Simulation summary

DFT-LDA gives a neutral vacant silicon site (site 2 of 2) in MoSi3C4 (Pmm2) (32 atoms/cell) a mean density of states in a window of roughly ±0.4 eV centred on EF of 0.378 states/eV per atom.
hybrid DFT (HSE06) predicts that Ni substituting for Co (next to 7 Si and 1 V) in VCo2Si3 (R3m) (1 in 8) has a mean density of states in a window of roughly ±0.4 eV centred on EF of 0.239 states/eV per atom.
optB88-vdW gives TaNb2WS8 (Imm2) a mean density of states in a window of roughly ±0.4 eV centred on EF of 0.565 states/eV per atom.
hybrid DFT (HSE06) predicts that HfZrPd4In2 (P-6m2) has a mean density of states in a window of roughly ±0.4 eV centred on EF of 0.465 states/eV per atom.
DFT (r2SCAN) gives a neutral vacant platinum site in Ta4FePt (P4/mcc) (24 atoms/cell) a mean density of states in a window of roughly ±0.4 eV centred on EF of 0.948 states/eV per atom.
EV93 predicts that neutral interstitial bismuth in CoCuSnBi (P3m1) (36 atoms/cell) has a mean density of states in a window of roughly ±0.4 eV centred on EF of 0.595 states/eV per atom.
hybrid DFT (HSE06) predicts that a tin dopant on an arsenic site in La2Ir4AsP3 (P-4m2) (1 in every 4 substituted) has a mean density of states in a window of roughly ±0.4 eV centred on EF of 0.323 states/eV per atom.
DFT-LDA predicts that MnTe2 (P-3m1) has a mean density of states in a window of roughly ±0.4 eV centred on EF of 0.688 states/eV per atom, a degree of spin polarisation around EF of -6.84 % and a maximum local spin moment of 3.373 Bohr magnetons. Experimentally, MnTe2 (pyrite, Pa-3) has an ordered moment of 5 μB (for Mn).
GAM gives Sr substituting for Ca in CaAl3Ge (P1) (1 in 5) a mean density of states in a window of roughly ±0.4 eV centred on EF of 0.408 states/eV per atom.
r2SCAN+SOC gives Au8CdCu5Zn2 (Cm) (far pair) a mean density of states in a window of roughly ±0.4 eV centred on EF of 0.277 states/eV per atom.
r2SCAN+SOC predicts that a neutral vacant sodium site (site 1 of 2) in C14 Laves phase Na2Ba (P63/mmc) (36 atoms/cell) has a mean density of states in a window of roughly ±0.4 eV centred on EF of 0.826 states/eV per atom.
r2SCAN+rVV10 gives substitutional gallium in alpha-cobalt metal (P63/mmc) (1 in every 36 substituted) a mean density of states in a window of roughly ±0.4 eV centred on EF of 0.834 states/eV per atom, a degree of spin polarisation around EF of -66.05 % and a maximum local spin moment of 1.837 Bohr magnetons.
v2-sregTM predicts that W substituting for Nb in TiNbV4 (F-43m) (1 in 4) has a mean density of states in a window of roughly ±0.4 eV centred on EF of 1.598 states/eV per atom.
PBEsol+U gives a neutral lanthanum antisite on the strontium site in SrLaTi2O6 (I-42m) (40 atoms/cell) a mean density of states in a window of roughly ±0.4 eV centred on EF of 0.344 states/eV per atom.
DFT (r2SCAN) gives a platinum dopant on an iron site (next to 8 Fe) in D03 Fe3Ge (4.17% Pt substitution) a mean density of states in a window of roughly ±0.4 eV centred on EF of 0.832 states/eV per atom, a degree of spin polarisation around EF of -55.48 %, a total spin moment ms of the cell of 55.43 Bohr magnetons and a maximum local spin moment of 2.682 Bohr magnetons.
DFT (r2SCAN) gives Li substituting for Cu in Ir7Cu (Fm-3m) (1 in 4) a mean density of states in a window of roughly ±0.4 eV centred on EF of 1.029 states/eV per atom.
hybrid DFT (HSE06) gives Y5S7 (C2/m) a mean density of states in a window of roughly ±0.4 eV centred on EF of 0.121 states/eV per atom.
DFT (r2SCAN) predicts that A15 Nb3Si (Pm-3n) has a mean density of states in a window of roughly ±0.4 eV centred on EF of 1.031 states/eV per atom.
HISS predicts that an arsenic dopant on a selenium site (site 4 of 4) in TaW3S4Se4 (Cm) (1 in every 8 substituted) has a mean density of states in a window of roughly ±0.4 eV centred on EF of 0.181 states/eV per atom.
DFT (PBEsol) gives a neutral vacant hafnium site (site 1 of 3) in Hf5Ru4Zn (P4/mmm) (40 atoms/cell) a mean density of states in a window of roughly ±0.4 eV centred on EF of 0.367 states/eV per atom.
hybrid DFT (HSE06) gives Sn substituting for Zr (site 4 of 4) in Zr4VCN4 (Cm) (1 in 12) a mean density of states in a window of roughly ±0.4 eV centred on EF of 0.275 states/eV per atom.
HISS predicts that an ultrathin sheet of NbWS3Se has a mean density of states in a window of roughly ±0.4 eV centred on EF of 0.266 states/eV per atom.
BEEF-vdW predicts that LaY5AsP5 (P1) has a mean density of states in a window of roughly ±0.4 eV centred on EF of 0.113 states/eV per atom.
OFR2 gives a neutral vacant nickel site in Ni2H (P-3m1) (27 atoms/cell) a mean density of states in a window of roughly ±0.4 eV centred on EF of 1.242 states/eV per atom, a degree of spin polarisation around EF of -25.11 % and a maximum local spin moment of 0.284 Bohr magnetons.